Computed values

| Crystal | Space group | Functional | Harmonic mean of the directional hole effective masses [m_e] |
|---|---|---|---|
| orthorhombic Zn4BeSe3Te2 | Imm2, No. 44 | r2SCAN meta-GGA | 0.306 |
| tetragonal Ag2Cs3Cl3Br2 | I4/mmm, No. 139 | BEEF-vdW | 1.021 |
| monoclinic CaLi2Br4 | C2/m, No. 12 | r2SCAN meta-GGA | 1.143 |
| tetragonal Cd4BeSe5 | I-4, No. 82 | mTASK | 0.373 |